1. Y12Cu5Sn (Immm, no. 71): DFT (r2SCAN) average volume of yttrium atoms by Bader partitioning 22.5 Å^3, average volume of copper atoms by Bader partitioning 29.9 Å^3, average volume of tin atoms by Bader partitioning 48.8 Å^3